crystal	symmetry	case	method	remark	result
rhombohedral SrLaAsSe	#160	La on the Sr site (LaSr)	HSE06 hybrid DFT	-	donor level (+1/0) above E_v 1.35 eV; donor level (+1/0) below E_c 0.02 eV
cubic W₃Fe₃N (tungsten iron nitride)	#227	dilute O dopant on a N site (ON)	r2SCAN meta-GGA	with a chemical potential of -0.96 eV for the replaced atom	solution energy relative to the elemental solute -1.24 eV
tetragonal ordered Mg₀.₅Cd₀.₅S(001) slab	#115	top layer half a plane of Cd, then S, from the bulk band edges	HSE06 hybrid DFT	-	E_vac − E_VBM 6.53 eV
monoclinic Ca₂PdCu intermetallic	#11	(100) facet, top layer 2 Ca, then PdCu	r2SCAN meta-GGA	-	work function 2.47 eV
tetragonal Ta₃Ga₂ intermetallic	#127	(100) facet, top layer half a plane of Ta, then Ga	r2SCAN meta-GGA	-	mean in-plane tensile surface stress 1.9 N/m
monoclinic WO₃ (tungsten oxide)	#14	Ni in an interstitial position (Niᵢ), in the growth that favours it most	r2SCAN with HSE06 band edges	-	formation energy at the VBM for charge state +4 -6.73 eV; formation energy at the VBM for charge state +3 -5.65 eV; formation energy at the VBM for charge state +2 -4.52 eV; formation energy at the VBM for charge state 0 0.88 eV
CaCl2·6H2O	P321	(10-11) surface, ending in H over HO2 and, on the other side, ending in H over H, O and H	r2SCAN+rVV10	-	mean surface energy γ 0.25 J/m^2; half the trace of the mean surface stress tensor (tensile positive) 0.3 N/m
Ag2InAlTe4	I-4	Ag vacancy, site 2c at 0 0.5 0.25, in the growth that favours it most	r2SCAN+rVV10 with HSE06 band edges	-	midgap formation energy -0.06 eV
tetragonal Fe₂As (iron arsenide)	#129	(100) facet, top layer Fe₂As, then Fe₂As	r2SCAN meta-GGA	-	work function 4.50 eV
tetragonal HfSiO₄	#141	Si–La defect pair (SiHf–LaHf)	HSE06 hybrid DFT	-	M_tot (q = +2) 3 μB; M_tot (q = 0) 1 μB; M_tot (q = -1) 0 μB; M_tot (q = -2) 1 μB; M_tot (q = -3) 0 μB
monoclinic MgIn₂F₄ (magnesium indium fluoride)	#15	(010) facet, top layer 2 F, then 2 In, from the bulk band edges	HSE06 hybrid DFT	-	E_vac − E_CBM 2.36 eV
tungstenite (WS₂)	#194	vacancy–O defect pair (VS–OS)	HSE06 hybrid DFT	shallow levels aren't counted	highest stable q 0 e; lowest stable net charge -1 e
rhombohedral Mg₃MoO₆ (magnesium molybdenum oxide)	#146	(112̄0) facet, top layer 2 O, then O, from the bulk band edges	HSE06 hybrid DFT	-	E_vac − E_VBM 8.35 eV
monoclinic C₁₀H₁₂MnN₂O₆(100) slab	#15	top layer half a plane of H, then H	r2SCAN+rVV10	-	mean in-plane tensile surface stress 0.1 N/m
orthorhombic Si₂N₂O	#36	F–B defect pair (FO–BSi)	HSE06 hybrid DFT	-	complex binding energy for E_F at the VBM (energy released on pairing) 1.44 eV; complex binding energy for E_F at midgap (energy released on pairing) 2.80 eV
rhombohedral Al₃O₃N	#166	Al on the N site (AlN), in the growth that favours it most	r2SCAN with HSE06 band edges	-	formation energy at the VBM for charge state -2 20.56 eV
hexagonal La₃CuGeS₇	#173	N dopant on a S site (NS), site 6c at 0.11 0.59 0.73	r2SCAN with HSE06 band edges	further charges may be stable	acceptor level (0/-1) above E_v 0.61 eV; acceptor level (0/-1) below E_c 2.09 eV
m-HfO₂	-	S–Mg defect pair (SO–MgHf)	HSE06 hybrid DFT	Mg_Hf–S_O(+4) may not be converged	transition level (+4/+2) above E_v 1.33 eV; transition level (+4/+2) below E_c 4.35 eV
rutile GeO₂	-	In interstitial migration, triply positive	r2SCAN meta-GGA	In r2SCAN a form with the displaced host atom further from the guest, or the host further rearranged, lies up to 0.5 eV below the lowest compact form	migration energy (E_m) parallel to [0 0 1] 0.83 eV; activation barrier for 3D migration (upper bound) 1.01 eV
hexagonal Cr₂GaC (chromium gallium carbide)	#194	dilute O dopant on a C site (OC)	r2SCAN meta-GGA	with a chemical potential of -0.15 eV for the replaced atom	solution energy relative to the elemental solute -2.44 eV
orthorhombic CsCuBr₃ (cesium copper bromide)	#20	(001) facet, top layer half a plane of CsBr, then Br	r2SCAN+rVV10	-	surface energy per unit area 0.29 J/m^2
cubic Dy₄MgRh intermetallic	#216	(111) facet, top layer 3 Dy, then Mg and, on the other side, top layer 3 Dy, then Mg₃Rh	r2SCAN meta-GGA	-	mean surface energy γ 1.06 J/m^2; half the trace of the mean surface stress tensor (tensile positive) 0.9 N/m
rhombohedral ordered Mg₀.₅Zn₀.₅Se₀.₅S₀.₅	#160	Al dopant on a Mg site (AlMg)	r2SCAN with HSE06 band edges	-	donor level (+1/0) above E_v 2.98 eV; donor level (+1/0) below E_c 0.04 eV
α-BaCu₂S₂(001) slab	-	top layer CuS, then Cu	r2SCAN meta-GGA	-	outward relaxation of surface Cu atoms relative to the slab center -0.41 Å; outward relaxation of surface S atoms relative to the slab center 0.15 Å
La7GaBi2N2	I4/mmm	(101) surface, ending in Bi over La and, on the other side, ending in La over LaN, La and LaN	r2SCAN+rVV10	-	mean surface energy γ 0.97 J/m^2; half the trace of the mean surface stress tensor (tensile positive) 1.2 N/m
1T-TiS2	P-3m1	(0001) surface, ending in S over Ti, from the bulk band edges	r2SCAN+rVV10	-	E_vac − E_VBM 6.09 eV
orthorhombic La₂InBi₅ intermetallic	#65	(010) facet, top layer InBi₂ (out of InBi₃), then La and, on the other side, top layer Bi (out of InBi₃), then La	r2SCAN+rVV10	-	mean surface energy γ 0.66 J/m^2; half the trace of the mean surface stress tensor (tensile positive) 1.4 N/m
tetragonal BaMg₂OsH₈ (barium magnesium osmium hydride)	#131	(101) facet, top layer half a plane of H, then H, from the bulk band edges	HSE06 hybrid DFT	-	E_vac − E_CBM 2.48 eV
BaAgScSe3	P21/m	Mn on Sc's site	r2SCAN+rVV10 with HSE06 band edges	-	300 K emission peak width (FWHM) for capture of a CBM electron by the 0 charge state 0.30 eV
willemite-type Zn₂GeO₄	-	vacancy-mediated Zn self-diffusion, ion charge: 2, path: the easiest	r2SCAN on a learned potential's paths	-	diffusion energy barrier 0.72 eV
tetragonal CaZrV₂O₈ (calcium zirconium vanadium oxide)	#119	Nb dopant on a Zr site (Nb_{Zr})	r2SCAN with HSE06 band edges	-	E_ZPL (hole capture, initial charge 0) 3.14 eV; relaxation energy E_rel (hole capture, initial charge 0) 0.50 eV; ⟨ħω⟩ (h⁺ capture, initial q = 0) 96 meV; lower limit of the Huang-Rhys parameter for hole capture at q = 0 5.1; classical activation barrier to radiationless hole capture at a centre of charge 0 3.53 eV; emission peak energy for radiative hole capture in charge state 0 2.65 eV
huntite-type LaFe₃(BO₃)₄(112̄3) slab	-	top layer O, then half a plane of O, La (out of LaO), half a plane of B, half a plane of O, O, BO, half a plane of Fe, O (out of 3 O) and O, from the bulk band edges	HSE06 hybrid DFT	-	E_vac − E_CBM 3.60 eV